Simulation summary

HSE06 hybrid DFT predicts that ordered Cd0.75Zn0.25Se0.75Te0.25 (Cm) (1.5 GPa) has a longest distance from Se to its first shell of neighbours of 2.672 Å and a change in volume of -2.870 %.
r²SCAN+rVV10 predicts that Ca3Tl3SeS2Cl3 (Cm) (+1% uniaxial strain parallel to [100]) has a longest distance from Se to its first shell of neighbours of 3.053 Å and a mean transverse strain of -0.294 %.